DFT results

compound  symmetry  system  method  remark  theoretical bandgap [eV]  observed
OsSbTe  P2$_1$/c, no. 14  -  HSE06  -  1.46  -
Ba4Sb4S11  Pnnm  -  HSE06  -  2.11  -
B31 NiSi  -  -  HSE06  -  0.00  band gap 0 eV (metallic, no gap)
copper mercury indium telluride (CuHgInTe$_3$)  C222$_1$, no. 20  -  r²SCAN+rVV10  -  0.13  -
calcium magnesium cadmium sulfide (CaMg$_8$Cd$_3$S$_{12}$)  P1, no. 1  -  r²SCANh  -  3.81  -
MnGe2Se4  P-1  -  HSE06  -  1.11  -
ordered Cu$_3$TaTe$_{0.125}$Se$_{3.875}$  R3m, no. 160  -  r²SCANh  -  2.36  -
CaMn$_3$(P$_2$O$_7$)$_2$  P2$_1$/c, no. 14  -  HSE06  -  5.23  -
HgCN$_2$  P2$_1$/c, no. 14  -  r²SCAN+rVV10  -  2.21  -
Cu$_{12}$OsO$_4$(PO$_4$)$_3$  P1, no. 1  -  r2SCAN  -  0.08  -
RbCaBr3  Pnma  -  HSE06  -  5.65  -
calcium bismuth indium oxide (Ca$_8$BiIn$_{15}$O$_{32}$)  R$\bar{3}$m, no. 166  -  r²SCANh  -  2.49  -
indium zirconium selenide (In$_2$ZrSe$_3$)  P2$_1$/m, no. 11  start: HSE06  G0W0 from HSE06 with spin-orbit coupling  -  0.59  -
NaGe$_3$SbTe$_5$  R3m, no. 160  -  HSE06  -  1.11  -
ordered Cu$_2$Cd$_{0.5}$Zn$_{0.5}$GeS$_4$  P$\bar{4}$2m, no. 111  -  HSE06  -  1.62  -
As$_4$Se$_3$  Pnma, no. 62  -  HSE06  -  2.04  -
intermetallic YNi$_2$Ga$_5$  Immm, no. 71  -  PBEsol  -  0.00  -
β-Dy$_2$B$_4$O$_9$  -  -  HSE06  4f levels left out  7.52  -
ordered InTe$_{0.5}$Se$_{0.5}$  P$\bar{6}$m2, no. 187  -  r²SCAN+rVV10  -  0.40  -
HgZnS2  R3m  -  HSE06  -  1.39  -
V3AsN  Cmcm  -  HSE06  -  0.00  band gap 0 eV (filled Re3B type, a metal, no gap)
RbCOF$_3$  P2$_1$/c, no. 14  -  HSE06  -  8.53  -
calcium lead telluride (CaPbTe$_2$)  R$\bar{3}$m, no. 166  -  HSE06 with spin-orbit coupling  -  1.15  -
Y4GeTe4  C2/m  -  r²SCANh  -  0.48  -